DFT results

crystal & space group & system & theory & remark & result \\
\hline
rhombohedral Ga2SnI6 & No. 146 & two-dimensional structure, 2 layers & HISS & - & electron affinity (EA) 3.41 eV \\
hexagonal CsIrS2 & No. 194 & (11-20) slab, 9.4 Å film & r²SCAN & - & theoretical minimum direct band gap 0.700 eV \\
cubic CuBC4N4 & No. 215 & F substitutional on C (F_{C}), 1 in 16 & LDA & doubtful: it includes the strain energy of another functional's geometry & substitutional energy 1.60 eV \\
monoclinic Zr4Ti4CuAg3 & No. 8 & - & vdW-DF-C09 & - & density of states N(E) averaged over approximately EF ± 0.4 eV 0.878 states/eV per atom \\
trigonal NbVC & No. 156 & neutral C vacancy (Vac_{C}) (next to 6 V), 36-atom cell, from the pure elements & optB88-vdW & doubtful: it includes the strain energy of another functional's geometry & energy of formation 2.92 eV \\
W3Mo & I4/mmm & (100) surface, 8.9 Å film & HSE12s & - & density of states N(E) averaged over approximately EF ± 0.2 eV 0.615 states/eV per atom \\
trigonal TaMo3S7Se & No. 156 & Cl substitutional on Se (Cl_{Se}), 1 in 4 & r²SCAN+D3(BJ) & - & unit-cell parameter a 3.221 Å; lattice constant c 24.65 Å; average distance from the dopant site to its 3 nearest neighbors 2.493 Å; relative variation of the volume per atom -0.682 % \\
trigonal NbTi5C6 & No. 164 & neutral C vacancy (V_{C}) (site 1 of 3), 48-atom cell & GGA-PBEsol & - & density of states N(E) averaged over approximately EF ± 0.4 eV 0.255 states/eV per atom \\
TiNb2Si2 & P4/mbm & - & PET-MAD-S 1.6 (machine-learned potential) & - & elastic modulus C44 113.0 GPa; isotropic Poisson ratio (VRH) 0.216; polycrystalline longitudinal sound velocity 7.067 km s⁻¹; polycrystalline transverse sound velocity 4.253 km s⁻¹; θD from elastic constants 560.5 K \\
tetragonal MnAu7 & No. 139 & neutral Mn-on-Au antisite defect (Mn_{Au}) (site 2 of 3), 32-atom cell & r²SCAN & - & density of states N(E) averaged over approximately EF ± 0.4 eV 0.319 states/eV per atom; spin polarisation of the electronic states near the Fermi level 1.19 %; total spin magnetic moment of the cell 4.14 μB; maximum site-projected spin moment 4.326 μB \\
monoclinic Ta2V4RhNi & No. 6 & - & PET-OMat-S (machine-learned potential) & - & E_form -0.18 eV/atom \\
cubic La2CrGa6 & No. 225 & (110) slab, 12.6 Å film & HSE & not the ground state & workfunction 3.99 eV \\
tetragonal V4MoPt5 & No. 123 & - & vdW-DF3-opt2 & - & theoretical Eg 0.00 eV \\
rhombohedral Pb2CdSn2S5 & No. 166 & (11-20) slab, 8.1 Å film & HSE03 & - & theoretical Eg 1.64 eV \\
orthorhombic Ti12InSn3 & No. 47 & neutral Ti vacancy (V_{Ti}) (site 3 of 5), 32-atom cell, from the pure elements & HSE & doubtful: it includes the strain energy of another functional's geometry & energy of formation 1.61 eV \\
Pd2AgSn4 & R-3m & Ga substituting for Sn (10-fold site), 1 in 16 & HSE & - & density of states N(E) averaged over approximately EF ± 0.4 eV 0.328 states/eV per atom \\
trigonal Hf2CuZn6 & No. 164 & neutral Zn vacancy (V_{Zn}), 27-atom cell & GGA-PBEsol & - & density of states N(E) averaged over approximately EF ± 0.4 eV 0.632 states/eV per atom \\
monoclinic CdGa5Al5O16 & No. 8 & - & HSE & - & theoretical largest gap near EF 4.344 eV; theoretical gap between the highest occupied and lowest unoccupied levels 4.344 eV \\
Co2PtNi2 & - & (10-11) surface slab, about 9 Å thick (on the ordered crystal's own axes), with Mn for the outermost Co & PBEsol+SOC & - & total magnetic moment per atom 1.24 μB/atom \\
La3GeS2 & P-3m1 & (11-20) surface, 6.4 Å film & r²SCAN & - & workfunction 2.92 eV \\
orthorhombic In2GaTe2Se & No. 44 & (100) slab, 4.2 Å film & HSE & doubtful: it includes the strain energy of another functional's geometry & specific surface energy 0.24 J m-2 \\
hexagonal ScTiIr & No. 189 & (10-10) slab, 3.8 Å film & r²SCAN+SOC & - & density of states N(E) averaged over approximately EF ± 0.2 eV 0.904 states/eV per atom \\
tetragonal Cd2OSe & No. 122 & - & r²SCAN & - & cell volume per atom 21.8 Å³ per atom \\
ScInN2 & Pmma & As substituting for N (next to 5 In and 1 Sc), 1 in 16 & SevenNet-0+D3(BJ) (machine-learned potential) & - & substitutional energy 3.84 eV \\